{"formula": "LiNiRuGe", "sg": "P4/nmm", "xc": "r²SCAN, from the Fermi surface", "average plasma frequency [eV]": 4.99}
{"formula": "Nb₅Te₄", "sg": "I4/m", "xc": "r²SCAN+rVV10, from the Fermi surface", "average plasma frequency [eV]": 2.79}
{"formula": "Ni₃CdSnS₂", "sg": "R-3m", "xc": "r²SCAN, from the Fermi surface", "average plasma frequency [eV]": 2.25}
{"formula": "Y₂Cu₂In", "sg": "P4/mbm", "xc": "r²SCAN, from the Fermi surface", "average plasma frequency [eV]": 3.92}
{"formula": "LaCBr", "sg": "C2/m", "xc": "r²SCAN, from the Fermi surface", "average plasma frequency [eV]": 2.96}
{"formula": "LiNi2P2", "sg": "I4/mmm", "xc": "r²SCAN, from the Fermi surface", "average plasma frequency [eV]": 4.51}
{"formula": "full-Heusler Ru₂VSi", "xc": "r²SCAN, from the Fermi surface", "average plasma frequency [eV]": 2.18}
{"formula": "TiTa₂Te₆", "sg": "P-31m", "xc": "r²SCAN+rVV10, from the Fermi surface", "average plasma frequency [eV]": 3.71}